We ran PBE on monoclinic La₈O₄SeS₇ [No. 6] (remark: doubtful: it includes the strain energy of another functional's geometry) and found that its energy of mixing from La2OS2 and La2OSe2 in the Pnma structure is 0.024 meV/atom.